Computed values

| Crystal | System | Theory | Remark | Stable charge state q at EF = EV (amorphous HfO2) [e] | Defect charge state with the Fermi level at the conduction band edge of amorphous HfO2 [e] |
|---|---|---|---|---|---|
| near-interfacial H_i defect in an a-HfO2/a-SiO2 stack | host a-HfO2, depth from interface 1: 0.8 Å, bonded neighbors: 1 O at q = +1, 2 Hf at q = -1 | TASK | one site in one model; shallow levels aren't counted | 1 | -1 |
| an O vacancy near the interface of amorphous HfO2 on amorphous Al2O3 | 5.0 Å into the amorphous Al2O3 from interface 1 | HSE06 | one site in one model; shallow levels aren't counted; includes a wider rearrangement of the stack; a lower state of another sort isn't counted; a lower structure may be missing | 2 | 0.00 |